formula, space group, system, theory, remark, result
rhombohedral CuCoO3, #148, "neutral Co vacancy, 40-atom cell", HSE06, -, "near-Fermi-level density of states (DOS, window half-width ≈ 0.4 eV) 0.003 states/eV per atom; net spin magnetization integrated over the cell 15 μ_B; largest atomic spin magnetic moment 1.057 μ_B"
tetragonal InLaO, #129, "neutral H interstitial defect, 24-atom cell", HSE12s+SOC, -, "near-Fermi-level density of states (DOS, window half-width ≈ 0.4 eV) 0.328 states/eV per atom"
tetragonal MnTa3, #123, "substitutional Zr on the Ta site (13-fold site), 1 in 24", PBEsol, -, "near-Fermi-level density of states (DOS, window half-width ≈ 0.4 eV) 0.766 states/eV per atom"
trigonal NiPtY, #157, "substitutional Fe on the Ni site (next to 6 Pt and 3 Y), 1 in 9", r2SCAN, -, "near-Fermi-level density of states (DOS, window half-width ≈ 0.4 eV) 0.682 states/eV per atom; spin polarization ratio near the Fermi energy -15.15 %; net spin magnetization integrated over the cell 2.954 μ_B; largest atomic spin magnetic moment 3.003 μ_B"
Ti4N, Cmmm, "C substituting for N, 1 in 6", r2SCAN+D3(BJ), -, "near-Fermi-level density of states (DOS, window half-width ≈ 0.4 eV) 0.780 states/eV per atom"
cubic AlCo2Ta, #225, "substitutional Cr on the Al site, 1 in 8", PBEsol, -, "near-Fermi-level density of states (DOS, window half-width ≈ 0.4 eV) 0.557 states/eV per atom; spin polarization ratio near the Fermi energy 9.65 %; net spin magnetization integrated over the cell 18.78 μ_B; largest atomic spin magnetic moment 2.570 μ_B"
rhombohedral Zn2Hf3Y2, #160, "substitutional Al on the Zn site (next to 4 Hf, 4 Y and 3 Zn), 1 in 8", PBEsol, -, "near-Fermi-level density of states (DOS, window half-width ≈ 0.4 eV) 0.717 states/eV per atom"
rhombohedral PtRu, #166, "neutral Pt-on-Ru antisite, 32-atom cell", OFR2, -, "near-Fermi-level density of states (DOS, window half-width ≈ 0.4 eV) 1.306 states/eV per atom"
rhombohedral Sc4C2Bi, #166, "substitutional Ge on the Bi site, 1 in 4", PBEsol, -, "near-Fermi-level density of states (DOS, window half-width ≈ 0.4 eV) 0.568 states/eV per atom"
Zr3TiNb3N8, R-3m, "neutral N vacancy (6-fold site), 30-atom cell", r2SCAN, "doubtful: the cells may differ in a second way, such as a distortion that only some of them made, so their differences needn't come from the stated change", "near-Fermi-level density of states (DOS, window half-width ≈ 0.4 eV) 0.337 states/eV per atom"
In3GaTe4, Pmmm, -, r2SCAN, -, "near-Fermi-level density of states (DOS, window half-width ≈ 0.4 eV) 0.380 states/eV per atom"
tetragonal Mo5NbTa2, #139, "substitutional Hf on the Nb site, 1 in 4", PBEsol, -, "near-Fermi-level density of states (DOS, window half-width ≈ 0.4 eV) 0.600 states/eV per atom"
Zr3TiWSi3, P-6c2, "neutral Ti-on-W antisite, 32-atom cell", HSE06, -, "near-Fermi-level density of states (DOS, window half-width ≈ 0.4 eV) 0.412 states/eV per atom"
Cu2STe, P4mm, -, rev-vdW-DF2, -, "near-Fermi-level density of states (DOS, window half-width ≈ 0.4 eV) 0.610 states/eV per atom"
hexagonal Ag2Ti, #191, "substitutional In on the Ag site, 1 in 18", r2SCAN, -, "near-Fermi-level density of states (DOS, window half-width ≈ 0.4 eV) 0.685 states/eV per atom"
Ti3B4, C2/m, "S substituting for B (9-fold site), 1 in 20", v2-sregTM, -, "near-Fermi-level density of states (DOS, window half-width ≈ 0.4 eV) 0.325 states/eV per atom"
LuNbSi, P4/nmm, -, HSE03, -, "near-Fermi-level density of states (DOS, window half-width ≈ 0.4 eV) 0.656 states/eV per atom"
Ti2GaN, P63/mmc, -, vdW-DF-cx, -, "near-Fermi-level density of states (DOS, window half-width ≈ 0.4 eV) 0.440 states/eV per atom"
rocksalt chromium nitride, #225, "substitutional Hf on the Cr site, 25% Hf", PBEsol, not the ground state, "near-Fermi-level density of states (DOS, window half-width ≈ 0.4 eV) 0.581 states/eV per atom; spin polarization ratio near the Fermi energy 54.39 %; net spin magnetization integrated over the cell 8.106 μ_B; largest atomic spin magnetic moment 2.567 μ_B"
CuAgBiO4, P-1, -, LDA, -, "near-Fermi-level density of states (DOS, window half-width ≈ 0.4 eV) 0.474 states/eV per atom; largest atomic spin magnetic moment 0.000 μ_B"
cubic Pb4Co11Si, #221, -, r2SCAN, -, "near-Fermi-level density of states (DOS, window half-width ≈ 0.4 eV) 0.573 states/eV per atom; spin polarization ratio near the Fermi energy -42.55 %; largest atomic spin magnetic moment 2.042 μ_B"
NpSbSe, P4/nmm, "neutral N interstitial, 24-atom cell", r2SCAN, -, "near-Fermi-level density of states (DOS, window half-width ≈ 0.4 eV) 0.491 states/eV per atom; spin polarization ratio near the Fermi energy 75.35 %; net spin magnetization integrated over the cell 30.33 μ_B; largest atomic spin magnetic moment 3.857 μ_B"
Ti2Ag, I4/mmm, "Na substituting for Ag, 1 in 9", HSE12s, -, "near-Fermi-level density of states (DOS, window half-width ≈ 0.4 eV) 0.534 states/eV per atom"
YZrSb, I4/mmm, "Bi substituting for Sb, 1 in 10", optB88-vdW, -, "near-Fermi-level density of states (DOS, window half-width ≈ 0.4 eV) 0.934 states/eV per atom"